First-principles data

## WO₃ (P2₁/c), silicon-on-tungsten substitution (Si_W)
HSE results
remark: this charge state isn't settled
distance from the Si atom to its nearest neighbour, O (charge +2): 1.60 Å
displacement of the Si atom from the lattice site (charge +2): 0.84 Å
distance from the Si atom to its nearest neighbour, O (charge -2): 1.68 Å
displacement of the Si atom from the lattice site (charge -2): 0.03 Å

## HfZrO4 (P21), Si on Hf's site, an ordered alloy
r²SCAN results
remark: this charge state isn't settled
distance from the Si atom to its nearest neighbour, O (charge +4): 1.70 Å
displacement of the Si atom from the lattice site (charge +4): 0.74 Å
distance from the Si atom to its nearest neighbour, O (charge +3): 1.70 Å
displacement of the Si atom from the lattice site (charge +3): 0.74 Å
distance from the Si atom to its nearest neighbour, O (charge +2): 1.68 Å
displacement of the Si atom from the lattice site (charge +2): 0.53 Å

## ferroelectric LiNbO3 (R3c), Si on Li's site
r²SCAN results
distance from the Si atom to its nearest neighbour, O (charge +3): 1.79 Å
displacement of the Si atom from the lattice site (charge +3): 0.21 Å
distance from the Si atom to its nearest neighbour, O (charge +2): 1.77 Å
displacement of the Si atom from the lattice site (charge +2): 0.22 Å

## anatase TiO₂ (I4₁/amd), interstitial silicon (Siᵢ)
DD-RSH-CAM results
remark: this charge state isn't settled
distance from the Si atom to its nearest neighbour, O (charge +4): 1.66 Å
distance from the Si atom to its nearest neighbour, O (charge +3): 1.65 Å

## β-Ga2O3 (C2/m), interstitial Si
DD-RSH-CAM results
distance from the Si atom to its nearest neighbour, O (charge +4): 1.62 Å
distance from the Si atom to its nearest neighbour, O (charge +2): 1.68 Å
distance from the Si atom to its nearest neighbour, O (charge 0): 1.69 Å

## ferroelectric LiTaO3 (R3c), interstitial Si
HSE results
remark: this charge state isn't settled
distance from the Si atom to its nearest neighbour, O (charge +2): 1.65 Å

## rhombohedral YOF (R3̄m), silicon-on-fluorine substitution (Si_F)
HSE results
remark: this charge state isn't settled
distance from the Si atom to its nearest neighbour, O (charge +5): 1.70 Å
displacement of the Si atom from the lattice site (charge +5): 2.02 Å
distance from the Si atom to its nearest neighbour, O (charge +3): 1.70 Å
displacement of the Si atom from the lattice site (charge +3): 2.35 Å
distance from the Si atom to its nearest neighbour, O (charge 0): 1.81 Å
displacement of the Si atom from the lattice site (charge 0): 1.74 Å

## α-Al₂O₃ (R3̄c), silicon-on-oxygen substitution (Si_O)
r²SCAN results
distance from the Si atom to its nearest neighbour, O (charge +1): 1.83 Å
displacement of the Si atom from the lattice site (charge +1): 0.82 Å
distance from the Si atom to its nearest neighbour, O (charge 0): 1.95 Å
displacement of the Si atom from the lattice site (charge 0): 0.66 Å
distance from the Si atom to its nearest neighbour, Al (charge -1): 2.10 Å
displacement of the Si atom from the lattice site (charge -1): 0.20 Å